r2SCAN+rVV10 on rev-vdW-DF2 geometries run on bare Mo(110) surface, ordered monolayer of the thiol C18H38S (R-SH → RS* + ½ H2, R = octadecyl), 3.58 molecules/nm², 1 per cell (remark: this kind of calculation missed its lab check; such changes were mostly too negative) finished: work function difference (coated minus uncoated) = -1.68 eV
ωB97X-D3(BJ) run on reactant complex of the gas-phase oxidative addition Rh(acac)(CO) + CH3OH → RhH(CH3O)(acac)(CO), singlet; acac: acetylacetonate finished: d(O–H) for the bond broken by the reaction = 0.97 Å, oxygen-hydrogen bond order from Mayer analysis for the bond that the reaction breaks = 0.93, Rh–O separation for the bond created by the reaction = 2.12 Å, Mayer bond order of the Rh–O bond formed in the reaction = 0.37, Rh–H separation for the bond created by the reaction = 2.45 Å, Mayer bond order of the Rh–H bond formed in the reaction = 0.00